First-principles data

monoclinic zirconium dioxide in #14, fluorine-fluorine pair (F_O–F_O), charge +1, spin 1/2, on the O site with 3 Zr at a mean 2.09 Å and the O site with 3 Zr at a mean 2.09 Å, about C1 symmetry, nucleus: Zr with 7 O at 2.05 to 2.25 Å, 3.34 Å from the atom with the most spin by HSE06 (remark: hardly checked against measurements for such a metal; much of the isotropic part may be the PAW potential's error; the isotropic part is numerically unsure by about 3 MHz; the orbital term is left out, and may be large; the isotropic part lacks core polarization) → ⁹¹Zr isotropic hyperfine coupling constant -7.27 MHz